[HSE06 on r2SCAN geometries] glassy In2O3, O atom (bonded to 4 In; 3.45 Å from the defect) at interstitial H (charge -1; as a hydroxyl; nearest metals In at 2.6 Å, In at 2.7 Å, In at 2.7 Å, In at 2.7 Å and In at 2.9 Å) (remark: such values missed their lab check; a learned potential made the glass; it may ionize in a larger cell; metals trap two of the electrons, and in HSE06 such forms are almost never as stable as charge +1): quadrupole coupling C_Q of ¹⁷O = -1.20 MHz
[LAK ΔSCF on r2SCAN geometries] a-InGaO (In:Ga = 2:1), Ga atom (neighbours O at 1.80, 1.88 and 1.90 Å; H at 1.73 Å; nearest metal In at 3.21 Å; 1.73 Å from the defect) at an O vacancy holding one H (charge +1; as H on metal; the missing O was bonded to 2 In and 1 Ga; nearest metals Ga at 1.9 Å, In at 2.1 Å, In at 2.2 Å, In at 3.4 Å and In at 3.6 Å) (remark: not checked against measurements; a learned potential made the glass; without the cell's charged background, about 0.2 eV higher per unit of positive charge): core-level Ga 2p binding-energy shift (relative to its element's mean in the defect-free film) = 0.48 eV
[r2SCAN-D4/SMD//B3LYP-D4 with no outer waters and a literature proton hydration energy] aqueous equilibrium [Cd(C6H6O7)(H2O)3] + 2 H2O ⇌ [Cd(C6H5O7)(H2O)5]⁻ + H⁺, ligand, in any protonation state: citrate (remark: the same calculation in ωB97M-V/SMD missed its lab check; the method's mean absolute error on like measurements is 4.0 log units): pKa at 25 °C = 6.0
[HSE06] quartz (SiO2) (space group P3221), (H_{i} + Va_{O}) complex, net spin 0 μB at charge +1 and 1 μB at charge 0 (remark: one charge is never the lowest (negative U); such values missed their lab check): relaxation energy (charge +1, from the geometry of charge 0) = 2.92 eV
[DD-PBE0 on HSE06 geometries] Si, (Li_{i} + Zn_{Si}) complex, charge 0, spin 1/2, about C1 symmetry, nucleus: Si with 3 Si at 2.33 to 2.37 Å, 1 Zn at 2.50 Å and 1 Li at 2.68 Å, with the most spin (remark: probably depends on the cell's size; the isotropic part lacks core polarization): isotropic ²⁹Si hyperfine coupling a = -53.4 MHz, axial ²⁹Si hyperfine coupling b (A∥ = a + 2b) = -20.0 MHz
[DD-RSH-CAM] ScAl7N8 (space group Cm), Pt on Sc's site, an ordered alloy (remark: spin-orbit coupling matters here, and is left out; less sure for a partly filled d or f shell; the carriers may be the host's own; a charge may not be stable): transition level above valence band (+3/+2) = 0.67 eV, transition level below conduction band (+3/+2) = 5.34 eV
[RPBE//rev-vdW-DF2] reaction Rh(PF3)* → Rh* + PF3* on Si-terminated MnP-type RhSi(011) (axes b < a < c) precovered with 15.2 Si per nm², 1.58 nm² cell (remark: the surface itself rearranges; only an estimate, as no saddle converged): activation barrier from the adsorbed reactant = 1.61 eV, reverse activation barrier from the separately adsorbed products = 0.24 eV
[PBEsol] a 3-atom Mn cluster on W(110), with half a layer of O in threefold hollows (2×1), lowest form found, including any reaction with the surface (remark: the same calculation in r2SCAN+rVV10 missed its lab check; it reacts with the surface, and a lower structure may well be missing): binding energy per atom against isolated adatoms (positive if bound) = 0.65 eV, binding energy per atom against free atoms (positive if bound) = 3.77 eV